[r2SCAN+rVV10] monoclinic HfO2, space group P21/c, pinned to the (001) surface mesh of the polar phase at 0% biaxial strain, own lowest-energy film orientation: average Born effective charge of Hf = 5.14 e, average Born effective charge of O = -2.57 e
[r2SCAN+rVV10] tetragonal (P42/nmc) Hf0.5Zr0.5O2, clamped to the polar phase's (101) plane at +2% biaxial strain, in its own lowest orientation, one quasi-random Hf16Zr16O64 cell (remark: the tetragonal cell is distorted, and is tetragonal only on average): average Born effective charge of Hf = 5.25 e, average Born effective charge of Zr = 5.36 e, average Born effective charge of O = -2.65 e